AlN(0001) with a 3:4 ratio of adsorbed F to top-layer Al, surface F atom (bonded to Al; accepting an H bond from O; level with the adsorbate-free surface's top heavy atom) beside intact adsorbed acetic acid, adsorption density 1.00 nm⁻² | r²SCAN+rVV10 (remark: the slab has an unscreened polarization field; a bond of the surface opens) | F–Al bond length: 1.72 Å | accepted H-bond length (H···acceptor, O donor): 1.51 Å